vdW-DF3-opt1 run on Y2Ge5 in Pmmn, (100) surface, 9.7 Å film finished: near-Fermi-level density of states (DOS, window half-width ≈ 0.2 eV) = 0.482 states/eV per atom
r²SCAN+rVV10 run on Ta4Cr(100) surface in I4/m, #87, 7.2 Å film finished: near-Fermi-level density of states (DOS, window half-width ≈ 0.2 eV) = 1.045 states/eV per atom
HSE06 hybrid DFT run on MgZrRh in P4/nmm, (100) surface, 16.2 Å film finished: near-Fermi-level density of states (DOS, window half-width ≈ 0.2 eV) = 0.447 states/eV per atom
DFT-LDA run on EuCd2Sb2(10-11) surface in P-3m1, #164, 10.7 Å film finished: near-Fermi-level density of states (DOS, window half-width ≈ 0.2 eV) = 0.385 states/eV per atom, spin polarization near the Fermi level = 91.96 %, highest spin magnetic moment among all atomic sites = 6.790 μ_B
DFT-LDA run on Ga-III(100) surface, 11.2 Å film (remark: doubtful) finished: near-Fermi-level density of states (DOS, window half-width ≈ 0.2 eV) = 0.452 states/eV per atom
r2SCAN meta-GGA run on ScNiGa2(010) surface in Cmcm, #63, 14.2 Å film finished: near-Fermi-level density of states (DOS, window half-width ≈ 0.2 eV) = 0.537 states/eV per atom
DFT-LDA run on NiGe(10-10) surface in P6/mmm, #191, 5.7 Å film (remark: doubtful: the k-mesh, or the interpolation on it, may be too coarse) finished: near-Fermi-level density of states (DOS, window half-width ≈ 0.2 eV) = 0.635 states/eV per atom
r²SCAN+SOC run on Hf4TaN4(001) surface in I4/m, #87, 4.5 Å film finished: near-Fermi-level density of states (DOS, window half-width ≈ 0.2 eV) = 0.471 states/eV per atom